Q: What does DFT (r2SCAN) give for KAsO₃ in No. 19?
A: The avg. Bader charge (K) is 0.89 e, the avg. Bader charge (As) is 2.76 e and the avg. Bader charge (O) is -1.22 e.

Task: estimate the DFT (r2SCAN) result for Pd₆Sc₅Ca in No. 65.
Answer: avg. Bader charge (Ca) 1.31 e, avg. Bader charge (Sc) 1.59 e and avg. Bader charge (Pd) -1.54 e

Q: What does DFT (r2SCAN) give for RhMg₂GeSi in No. 12?
A: The avg. Bader charge (Mg) is 1.61 e, the avg. Bader charge (Rh) is -1.70 e, the avg. Bader charge (Ge) is -1.55 e and the avg. Bader charge (Si) is 0.03 e.

Task: estimate the DFT (r2SCAN) result for CaGaIO6 in P-31c.
Answer: avg. Bader charge (Ca) 1.69 e, avg. Bader charge (Ga) 2.02 e, avg. Bader charge (I) 3.65 e and avg. Bader charge (O) -1.23 e

Q: What does DFT (r2SCAN) give for MgZn11Ga in C2/m?
A: The avg. Bader charge (Mg) is 1.62 e, the avg. Bader charge (Zn) is -0.12 e and the avg. Bader charge (Ga) is -0.26 e.

Q: What does DFT (r2SCAN) give for Sn₂PtPdZr₂ in No. 6?
A: The avg. Bader charge (Zr) is 1.71 e, the avg. Bader charge (Pd) is -1.47 e, the avg. Bader charge (Pt) is -1.90 e and the avg. Bader charge (Sn) is -0.03 e.

Q: What does DFT (r2SCAN) give for hafnon (HfSiO₄)?
A: The avg. Bader charge (Hf) is 2.81 e, the avg. Bader charge (Si) is 3.32 e and the avg. Bader charge (O) is -1.53 e.

Q: What does DFT (r2SCAN) give for IrRu₅Ti₆ in No. 71?
A: The avg. Bader charge (Ti) is 1.47 e, the avg. Bader charge (Ru) is -1.38 e and the avg. Bader charge (Ir) is -1.92 e.

Q: What does r2SCAN+rVV10 give for CuK₅Sb₂ in No. 166?
A: The avg. Bader charge (K) is 0.72 e, the avg. Bader charge (Cu) is -0.41 e and the avg. Bader charge (Sb) is -1.61 e.

Task: estimate the DFT (r2SCAN) result for Al₅Zn₂La in No. 71.
Answer: avg. Bader charge (La) 1.35 e, avg. Bader charge (Zn) -1.69 e and avg. Bader charge (Al) 0.41 e

Task: estimate the DFT (r2SCAN) result for TiNb5C4 in C2/m.
Answer: avg. Bader charge (Ti) 1.75 e, avg. Bader charge (Nb) 1.16 e and avg. Bader charge (C) -1.89 e

Q: What does DFT (r2SCAN) give for AuAgSr₂ in No. 38?
A: The avg. Bader charge (Sr) is 1.32 e, the avg. Bader charge (Ag) is -1.14 e and the avg. Bader charge (Au) is -1.50 e.

Task: estimate the DFT (r2SCAN) result for Mg3Cu4Al2 in C2/m.
Answer: avg. Bader charge (Mg) 1.56 e, avg. Bader charge (Cu) -1.69 e and avg. Bader charge (Al) 1.04 e

Task: estimate the DFT (r2SCAN) result for InNi₂U₂ in No. 127.
Answer: avg. Bader charge (U) 1.22 e, avg. Bader charge (Ni) -1.00 e and avg. Bader charge (In) -0.44 e

Task: estimate the DFT (r2SCAN) result for BiNa₅O₅ in No. 12.
Answer: avg. Bader charge (Na) 0.85 e, avg. Bader charge (Bi) 2.46 e and avg. Bader charge (O) -1.35 e

Task: estimate the DFT (r2SCAN) result for CoFeNb₆ in No. 200.
Answer: avg. Bader charge (Nb) 0.36 e, avg. Bader charge (Fe) -0.94 e and avg. Bader charge (Co) -1.20 e

Task: estimate the DFT (r2SCAN) result for Ta₂Ca₄O₉ in No. 176.
Answer: avg. Bader charge (Ca) 1.61 e, avg. Bader charge (Ta) 2.91 e and avg. Bader charge (O) -1.36 e

Q: What does DFT (r2SCAN) give for Y11Au4Al9 in Cmmm?
A: The avg. Bader charge (Y) is 1.50 e, the avg. Bader charge (Au) is -2.05 e and the avg. Bader charge (Al) is -0.93 e.

Task: estimate the DFT (r2SCAN) result for RhTe in No. 194.
Answer: avg. Bader charge (Rh) -0.17 e and avg. Bader charge (Te) 0.17 e

Task: estimate the DFT (r2SCAN) result for AgRhCa₂ in No. 123.
Answer: avg. Bader charge (Ca) 1.30 e, avg. Bader charge (Rh) -1.55 e and avg. Bader charge (Ag) -1.06 e

Q: What does DFT (r2SCAN) give for Os₄UP₁₂ in No. 204?
A: The avg. Bader charge (U) is 1.85 e, the avg. Bader charge (Os) is 0.03 e and the avg. Bader charge (P) is -0.16 e.

Q: What does DFT (r2SCAN) give for ordered Mg₁.₅Zn₂.₅Ag in No. 2?
A: The avg. Bader charge (Mg) is 1.54 e, the avg. Bader charge (Ag) is -1.28 e and the avg. Bader charge (Zn) is -0.41 e.

Task: estimate the DFT (r2SCAN) result for SrAu4ZnAl2 in R-3m.
Answer: avg. Bader charge (Sr) 1.44 e, avg. Bader charge (Au) -1.34 e, avg. Bader charge (Zn) 0.62 e and avg. Bader charge (Al) 1.66 e

Task: estimate the DFT (r2SCAN) result for SnCdF₆ in No. 148.
Answer: avg. Bader charge (Cd) 1.58 e, avg. Bader charge (Sn) 2.86 e and avg. Bader charge (F) -0.74 e